First-principles data

r²SCAN run on Lu₂Sc₄WN₈ (space group P-4m2), interstitial helium finished: binding energy E_b of one inserted He atom = -1.40 eV, effective volume of one added helium atom = 4.7 Å³, change in total cell magnetisation on addition of one helium atom = 0.00 μ_B
r²SCAN run on Hf2In2N (space group R-3m), interstitial He finished: binding energy E_b of one inserted He atom = -1.99 eV, effective volume of one added helium atom = 8.2 Å³, change in total cell magnetisation on addition of one helium atom = 0.00 μ_B
r²SCAN run on Cs₃W₂Si₂N₈ (space group I-42d), interstitial helium finished: binding energy E_b of one inserted He atom = 0.02 eV, effective volume of one added helium atom = 0.5 Å³, change in total cell magnetisation on addition of one helium atom = 3.43 μ_B
r²SCAN run on U₃Rh₄P₄ (space group Immm), interstitial helium finished: binding energy E_b of one inserted He atom = -2.84 eV, effective volume of one added helium atom = 7.2 Å³, change in total cell magnetisation on addition of one helium atom = 0.89 μ_B
r²SCAN run on Rh₆GeAs₃ (space group P-6m2), interstitial helium (remark: in a cell of 20 atoms) finished: binding energy E_b of one inserted He atom = -0.39 eV, effective volume of one added helium atom = 1.4 Å³
r²SCAN run on CaTi₂Nb₄N₁₀ (space group P2₁/m), interstitial helium (remark: in a cell of 34 atoms) finished: binding energy E_b of one inserted He atom = -0.43 eV, effective volume of one added helium atom = 1.5 Å³
r²SCAN run on Sc₆Nb₃C₈ (space group P-31m), interstitial helium finished: binding energy E_b of one inserted He atom = -0.74 eV, effective volume of one added helium atom = 2.6 Å³, change in total cell magnetisation on addition of one helium atom = -0.86 μ_B
r²SCAN run on TiV₂ZnC₂ (space group P6₃/mmc), interstitial helium finished: binding energy E_b of one inserted He atom = -1.78 eV, effective volume of one added helium atom = 6.4 Å³, change in total cell magnetisation on addition of one helium atom = 0.00 μ_B
r²SCAN run on BaNi8Al10 (space group P4/mmm), interstitial He (remark: in a cell of 38 atoms) finished: binding energy E_b of one inserted He atom = -0.41 eV, effective volume of one added helium atom = 1.7 Å³
r²SCAN run on Ti₂Pt₃AuAl₁₄ (space group Amm2), interstitial helium (remark: in a cell of 20 atoms) finished: binding energy E_b of one inserted He atom = -1.26 eV, effective volume of one added helium atom = 3.6 Å³
r²SCAN run on Zr2(CN2)N2 (space group P-3m1), interstitial He finished: binding energy E_b of one inserted He atom = -0.66 eV, effective volume of one added helium atom = 2.4 Å³, change in total cell magnetisation on addition of one helium atom = 0.00 μ_B
r²SCAN run on Gd₄Pt₂N (space group Fd-3m), interstitial helium (remark: in a cell of 28 atoms) finished: binding energy E_b of one inserted He atom = -1.79 eV, effective volume of one added helium atom = 1.3 Å³
r²SCAN run on Sc₃Hf₂N (space group P6₃/mmc), interstitial helium finished: binding energy E_b of one inserted He atom = -1.85 eV, effective volume of one added helium atom = 6.8 Å³, change in total cell magnetisation on addition of one helium atom = -2.05 μ_B